First-principles data

Crystal  Case  Theory  Remark  Result
diamond (carbon)  Ba substitutional, neutral defects at 1e20 cm⁻³  PBEsol (partly with r2SCAN force constants) + T-matrix and Boltzmann transport  the same calculation in r2SCAN missed its lab check; from a small supercell, whose images affect the defect strongly  average inverse relaxation time for phonon-defect scattering at 4 THz 26 ns⁻¹; average inverse relaxation time for phonon-defect scattering at 6 THz 380 ns⁻¹; average inverse relaxation time for phonon-defect scattering at 8 THz 150 ns⁻¹; average inverse relaxation time for phonon-defect scattering at 12 THz 72 ns⁻¹; average inverse relaxation time for phonon-defect scattering at 16 THz 160 ns⁻¹; average inverse relaxation time for phonon-defect scattering at 24 THz 190 ns⁻¹
zinc-blende boron phosphide  Ta replacing B, q = +2, Ta relaxed off-site, no electron–phonon scattering, defect density 1e20 cm⁻³  PBEsol (partly with r2SCAN force constants) + T-matrix and Boltzmann transport  the same calculation in r2SCAN missed its lab check on dopants that give free carriers; from a small supercell, whose images affect the defect strongly  average inverse relaxation time for phonon-defect scattering at 1.5 THz 2.0 ns⁻¹; average inverse relaxation time for phonon-defect scattering at 2 THz 10 ns⁻¹; average inverse relaxation time for phonon-defect scattering at 3 THz 580 ns⁻¹; average inverse relaxation time for phonon-defect scattering at 4 THz 220 ns⁻¹; average inverse relaxation time for phonon-defect scattering at 6 THz 130 ns⁻¹; average inverse relaxation time for phonon-defect scattering at 8 THz 170 ns⁻¹
B1 magnesia  Ni replacing Mg, +2 charge state, 1 × 10²⁰ defects per cm³, excluding phonon scattering by free carriers  PBEsol (partly with r2SCAN force constants) + T-matrix and Boltzmann transport  the same calculation in r2SCAN missed its lab check on dopants that give free carriers; the defect's scattering is probably a little low  average inverse relaxation time for phonon-defect scattering at 2 THz 0.29 ns⁻¹; average inverse relaxation time for phonon-defect scattering at 3 THz 1.7 ns⁻¹; average inverse relaxation time for phonon-defect scattering at 4 THz 8.3 ns⁻¹; average inverse relaxation time for phonon-defect scattering at 6 THz 92 ns⁻¹; average inverse relaxation time for phonon-defect scattering at 8 THz 94 ns⁻¹; average inverse relaxation time for phonon-defect scattering at 12 THz 150 ns⁻¹
β-gallium(III) oxide  Zr replacing Ga, Ga_oct site, charge state +1, n_def = 1 × 10²⁰ cm⁻³, scattering by free carriers not included  HSE06 (partly with r2SCAN force constants) + T-matrix and Boltzmann transport  the same calculation in r2SCAN missed its lab check on dopants that give free carriers; the defect's scattering is probably a little low  average inverse relaxation time for phonon-defect scattering at 1.5 THz 0.77 ns⁻¹; average inverse relaxation time for phonon-defect scattering at 2 THz 4.5 ns⁻¹; average inverse relaxation time for phonon-defect scattering at 3 THz 67 ns⁻¹; average inverse relaxation time for phonon-defect scattering at 4 THz 76 ns⁻¹; average inverse relaxation time for phonon-defect scattering at 6 THz 38 ns⁻¹
beta-silicon nitride  As replacing N, N Wyckoff site 6h, neutral charge state, As displaced from the site on relaxation, defect density 1 × 10²⁰ cm⁻³  PBEsol (partly with r2SCAN force constants) + T-matrix and Boltzmann transport  the same calculation in r2SCAN missed its lab check; this method makes the pure crystal's conductivity far too high  average inverse relaxation time for phonon-defect scattering at 2 THz 3.2 ns⁻¹; average inverse relaxation time for phonon-defect scattering at 3 THz 180 ns⁻¹; average inverse relaxation time for phonon-defect scattering at 4 THz 120 ns⁻¹; average inverse relaxation time for phonon-defect scattering at 6 THz 140 ns⁻¹; average inverse relaxation time for phonon-defect scattering at 8 THz 130 ns⁻¹; average inverse relaxation time for phonon-defect scattering at 12 THz 130 ns⁻¹
ZB indium(III) arsenide  Ge replacing In, +1 charge state, 1 × 10²⁰ defects per cm³, excluding phonon scattering by free carriers  HSE06 (partly with r2SCAN force constants) + T-matrix and Boltzmann transport  the same calculation in r2SCAN missed its lab check on dopants that give free carriers; the defect's scattering is probably a little low  average inverse relaxation time for phonon-defect scattering at 0.5 THz 0.024 ns⁻¹; average inverse relaxation time for phonon-defect scattering at 1 THz 0.71 ns⁻¹; average inverse relaxation time for phonon-defect scattering at 1.5 THz 12 ns⁻¹; average inverse relaxation time for phonon-defect scattering at 2 THz 50 ns⁻¹
c-boron nitride  Cl replacing N, q = +1, S = 1/2, n_def = 1 × 10²⁰ cm⁻³, no scattering by free electrons or holes  r2SCAN + T-matrix and Boltzmann transport  this method missed its lab check on dopants that give free carriers; the defect's scattering is probably a little low; leaves out scattering by the defect's spin or reorientation  average inverse relaxation time for phonon-defect scattering at 3 THz 0.15 ns⁻¹; average inverse relaxation time for phonon-defect scattering at 4 THz 0.52 ns⁻¹; average inverse relaxation time for phonon-defect scattering at 6 THz 3.6 ns⁻¹; average inverse relaxation time for phonon-defect scattering at 8 THz 21 ns⁻¹; average inverse relaxation time for phonon-defect scattering at 12 THz 230 ns⁻¹; average inverse relaxation time for phonon-defect scattering at 16 THz 140 ns⁻¹
monoclinic hafnia  B replacing Hf, defect charge -1, off-center B resembling an interstitial next to a vacancy, scattering by free carriers excluded, 1e20 defects per cm³  r2SCAN + T-matrix and Boltzmann transport  this method missed its lab check on dopants that give free carriers; the defect's scattering is probably a little low; the host's anharmonic force constants fit less well than usual  average inverse relaxation time for phonon-defect scattering at 1.5 THz 11 ns⁻¹; average inverse relaxation time for phonon-defect scattering at 2 THz 36 ns⁻¹; average inverse relaxation time for phonon-defect scattering at 3 THz 83 ns⁻¹; average inverse relaxation time for phonon-defect scattering at 4 THz 94 ns⁻¹; average inverse relaxation time for phonon-defect scattering at 6 THz 110 ns⁻¹; average inverse relaxation time for phonon-defect scattering at 8 THz 120 ns⁻¹